{"formula": "VNbSb4", "sg": "Cm, no. 8", "xc": "r²SCAN", "DOS within ~0.4 eV of E_F [states/eV per atom]": 0.306}
{"formula": "Ni3PdMn2", "sg": "P2/m, no. 10", "xc": "GGA-PBEsol", "remark": "doubtful: it relaxed to a cell whose proportions differ from the given one's by over 8%", "calculated bandgap [eV]": 0.0}
{"formula": "CoBaO3", "sg": "Cmcm, no. 63", "case": "(100) face, 8.5 Å film", "xc": "HSE", "remark": "doubtful", "EA [eV]": 4.6}
{"formula": "Ge2Si", "sg": "P-3m1, no. 164", "case": "(10-10) face, 6.8 Å film, hydrogen-capped", "xc": "HSE", "film thickness t between the outermost non-hydrogen atom centers [Å]": 5.700, "closest contact distance among atoms other than hydrogen [Å]": 2.347}